crystal  space group  system  experiment  functional  calculated band gap [eV]
LaPb₂TaO₆  C2/m, no. 12  -1.2% biaxial strain in the (001) plane  -  GGA-PBEsol  1.84
wurtzite aluminum phosphide  -  -  AlP (F-43m): band gap 2.45 eV (300 K, indirect)  HSE06  2.77
sudburyite (PdSb)  P63/mmc  started as P63/mmc  band gap 0 eV (B8_1, a metal, no gap)  RPBE  0.00
CuSrH3  Pm-3m  -  -  WC  0.00
ScGaZnO4  R3m  -  -  HSE06  4.19
B₂NP  Pmm2, no. 25  at 0.5 GPa  -  rev-vdW-DF2  1.29
anatase TiO2  I41/amd  -  band gap 3.2 eV (anatase)  HSE03  3.35
ordered LiIn₀.₅Ga₀.₅O₂  P6̄m2, no. 187  -  -  LDA+U  1.93